With HISS, we obtain for ordered Al0.2In0.8P0.8Sb0.2 (P1, no. 1) an electron effective mass of 0.11 m_e.
Calculations on half-Heusler NbIrSn with GGA-PBEsol yield an electron effective mass of 0.22 m_e.
Calculations on ordered Rb0.5K0.5BiF4 (C2/m, no. 12) with r²SCAN (remark: doubtful) yield an electron effective mass of 1.31 m_e.
Calculations on Sc2YAl2N5 (R3m, no. 160) with r²SCAN+D3(BJ) yield an electron effective mass of 0.33 m_e.
Calculations on Ba3La2Y2O9 (R3) with r²SCAN+D3(BJ) yield an electron effective mass of 0.57 m_e.
With r²SCAN, we obtain for ordered Sr0.5Ba0.5O2 (C2/m, no. 12) an electron effective mass of 0.59 m_e.
With MS0, we obtain for ordered CsTa0.5Nb0.5O3 (Imm2, no. 44) an electron effective mass of 1.03 m_e.
With HLE17, we obtain for Mg2Be3STe4 (R3m) an electron effective mass of 0.37 m_e.
With r²SCAN, we obtain for BaMnWO6 (P312, no. 149) (remark: doubtful) an electron effective mass of 2.55 m_e.
Calculations on KLi3AgNBr2 (R3m, no. 160) with HSE yield an electron effective mass of 0.09 m_e.
Calculations on HgZn5S3Se3 (P3m1, no. 156) with GGA-PBEsol yield an electron effective mass of 0.10 m_e.
Calculations on RbRhTe2 (R3m, no. 160) with r²SCAN yield an electron effective mass of 0.26 m_e.
With GGA-PBEsol, we obtain for NaAlAsH (P6_3mc, no. 186) an electron effective mass of 0.33 m_e.
With GGA-PBEsol, we obtain for CaSnP2O8 (C2/m, no. 12) an electron effective mass of 0.66 m_e.
With r²SCAN+rVV10, we obtain for Tl2Pb2S3 (C2/m, no. 12) an electron effective mass of 0.21 m_e.
With r²SCAN+D3(BJ), we obtain for V4I3Br5 (Cm) (remark: not the ground state; doubtful) an electron effective mass of 2.52 m_e.
Calculations on TaTe2H (R3m, no. 160) with rVV10 yield an electron effective mass of 0.45 m_e.
Calculations on BaZrN2O8 (P-3m1, no. 164) with mBJ (remark: doubtful) yield an electron effective mass of 1.02 m_e.
Calculations on ordered Sc0.5In0.25Al0.25N (Cmmm, no. 65) with GGA-PBEsol (remark: doubtful) yield an electron effective mass of 0.28 m_e.
Calculations on TaRhPb (F-43m, no. 216) with MS-PBEl yield an electron effective mass of 0.28 m_e.
Calculations on MgLa2SiO6 (C2/m) with MS1 yield an electron effective mass of 0.71 m_e.
With GGA-PBEsol, we obtain for ordered Mg0.6Zn0.4Se (C2/m, no. 12) an electron effective mass of 0.26 m_e.
Calculations on Zr3PbO8 (I-42m, no. 121) with GGA-PBEsol yield an electron effective mass of 0.84 m_e.
Calculations on MgB2SiO6 (R-3, no. 148) with TASK yield an electron effective mass of 1.29 m_e.